Calculations on Ba2Ir9Al9 (space group P4/nmm) with r²SCAN+rVV10 (remark: the magnetic order is undecided) yield a magnetic moment per atom of 0.00 μ_B/atom.
Calculations on PtIn (space group P6/mmm) with r²SCAN yield a magnetic moment per atom of 0.00 μ_B/atom.
Calculations on BiCu2BS4 (space group I-4) with HSE06 yield a magnetic moment per atom of 0.00 μ_B/atom.
Calculations on Os3Ir2B (space group P-6m2) with r²SCAN yield a magnetic moment per atom of 0.00 μ_B/atom.
With r²SCAN, we obtain for HfZrC (space group F-43m) a magnetic moment per atom of 0.00 μ_B/atom.
Calculations on ordered In0.5Ga0.5Sb0.5As0.5 (space group Pca21) with HSE06 yield a magnetic moment per atom of 0.00 μ_B/atom.
Calculations on Ag9Au17Bi (space group Imm2) with r²SCAN yield a magnetic moment per atom of 0.00 μ_B/atom.
With r²SCAN, we obtain for Mg14ZnSn (space group P-6m2) a magnetic moment per atom of 0.00 μ_B/atom.
Calculations on RuOsS4 (space group P21/c) with r²SCAN+rVV10 yield a magnetic moment per atom of 0.00 μ_B/atom.
Calculations on ordered Hf0.5Zr0.5O2 (space group Pmma) with r²SCAN yield a magnetic moment per atom of 0.00 μ_B/atom.
Calculations on orthorhombic CoSe2 (space group Pnnm) with r²SCAN+rVV10 yield a magnetic moment per atom of 0.33 μ_B/atom.
With r²SCAN, we obtain for K2CuVSe4 (space group Fddd) a magnetic moment per atom of 0.00 μ_B/atom.
With r²SCAN, we obtain for KBaCuSnSe4 (space group I222) a magnetic moment per atom of 0.00 μ_B/atom.
With r²SCAN, we obtain for BePtBr6 (space group P1) a magnetic moment per atom of 0.00 μ_B/atom.
With r²SCAN, we obtain for CrB-type ZrSi a magnetic moment per atom of 0.00 μ_B/atom.
With r²SCAN, we obtain for Cs2BeTi3O8 (space group Pc) a magnetic moment per atom of 0.00 μ_B/atom.
With r²SCAN+rVV10, we obtain for RbSnBi (space group P63mc) a magnetic moment per atom of 0.00 μ_B/atom.
Calculations on AlN (space group P42/mnm) with r²SCAN yield a magnetic moment per atom of 0.00 μ_B/atom.
Calculations on Ti2CO (space group P4/nmm) with r²SCAN yield a magnetic moment per atom of 0.00 μ_B/atom.
Calculations on Ta5Te4 (space group I4/m) with PBEsol yield a magnetic moment per atom of 0.00 μ_B/atom.
With r²SCAN, we obtain for Zr8Rh7Bi8 (space group F-43m) a magnetic moment per atom of 0.00 μ_B/atom.
Calculations on RbSr5Cr8P8 (space group Cm) with r²SCAN+rVV10 yield a magnetic moment per atom of 0.00 μ_B/atom.
Calculations on Sr16Ca8NiTi23O72 (space group P4/mmm) with r²SCAN yield a magnetic moment per atom of 0.00 μ_B/atom.
Calculations on MgVO2 (space group I41/amd) with r²SCAN+U yield a magnetic moment per atom of 0.00 μ_B/atom.